First-principles data

Si DB backed by three O atoms near the Si(110)/SiO2 interface, 4.3 Å into the amorphous SiO2 from interface 2, total charge 0, reaction: Si-H + HF → Si-F + H2 by HSE (remark: one path at one site in one model; the reactants have a lower arrangement; not checked against measurements) -> E_a (forward) 1.32 eV, total-energy change from initial to final state -1.28 eV
near-interfacial oxygen vacancy in the GeO2/Ge(001) system, 2.1 Å into the amorphous GeO2 from interface 1, total charge 0, reaction: Ge-Ge + H2O → Ge-OH + H-Ge by RPBE (remark: one path at one site in one model; not checked against measurements) -> E_a (forward) 1.48 eV, back-reaction barrier, E_b,rev 0.66 eV, total-energy change from initial to final state 0.81 eV
carbon dangling bond with three silicon back bonds near the interface between SiO2 and the polar surfaces of 4H-SiC, 0.8 Å into the 4H-SiC from interface 2, the C face, (000-1), of 4H-SiC against SiO2, total charge 0, reaction: C-H + NH3 → C-NH2 + H2 by r2SCAN+rVV10 (remark: one path at one site in one model; not checked against measurements) -> E_a (forward) 4.76 eV, back-reaction barrier, E_b,rev 3.09 eV, total-energy change from initial to final state 1.67 eV
normal Si-O bond in the near-interface region of SiO2 on Si-strained Si0.75Ge0.25(001), 0.8 Å into the amorphous SiO2 from interface 1, total charge 0, reaction: Si-O + NH3 → Si-NH2 + H-O by RPBE (remark: one path at one site in one model; may include a change elsewhere in the stack; not checked against measurements) -> E_a (forward) 2.23 eV, back-reaction barrier, E_b,rev 0.32 eV, total-energy change from initial to final state 1.91 eV
pristine Si-O bond near the interface of a monoclinic HfO2(001) layer on amorphous SiO2, 0.6 Å into the amorphous SiO2 from interface 1, total charge 0, reaction: Si-O + HCl → Si-Cl + H-O by RPBE (remark: one path at one site in one model; the bonds that change differ from those named; an end point may not be fully relaxed; not checked against measurements) -> E_a (forward) 2.19 eV, back-reaction barrier, E_b,rev 0.93 eV, total-energy change from initial to final state 1.26 eV
a Ga dangling bond (backed by three N) near the interface of SiO2 on the polar faces of GaN, 0.7 Å into the GaN from interface 1, the Ga face, (0001), of GaN against SiO2, total charge 0, reaction: Ga• + H2S → Ga-SH + H by HSE (remark: one path at one site in one model; the dangling bond's spin starts on another atom; a route with other bond changes is lower; the released atom ends up bonded, not free; not checked against measurements) -> E_a (forward) 1.58 eV, back-reaction barrier, E_b,rev 0.97 eV